Calculated properties

Task: estimate the r²SCAN-D4//ωB97X-D3(BJ) result for gaseous RuF3(OH)⁺ (doublet, cation of: trifluoro(hydroxo)ruthenium).
Answer: electronic energy of the quartet relative to the doublet 0.13 eV

Q: What does r²SCAN give for a Ga atom (bonded to 4 O; 3.61 Å from the defect) at an O vacancy (charge 0; the missing O was bonded to 3 In and 1 Ga; nearest metals Ga at 1.8 Å, In at 2.0 Å, In at 2.3 Å, In at 2.6 Å and Ga at 3.6 Å) in amorphous InGaZnO₄ (a-InGaZnO₄) (remark: such values missed their lab check; a learned potential made the glass; it may ionize in a larger cell)?
A: The ⁷¹Ga quadrupolar coupling constant C_Q is 12.4 MHz and the electric field gradient asymmetry parameter is 0.58.

Q: What does r²SCAN-D4//ωB97X-D3(BJ) give for the gas-phase dissociative electron attachment e⁻ + InMe3(PH3) → InMe3⁻ + PH3 (remark: not checked against measurements)?
A: The thermodynamic energy threshold E_thr at 0 K is -0.02 eV.

Q: What does r²SCAN+rVV10 give for wurtzite-structure AlN containing 8.33 at.% calcium and 8.33 at.% zirconium relative to total cations ((0001) thin film under +2% biaxial strain, one quasirandom Al₄₀Ca₄Zr₄N₄₈ supercell) (remark: not checked against measurements)?
A: The ε_11^S (static, ⊥ c) is 9.36 and the static dielectric constant along c at fixed strain is 11.97.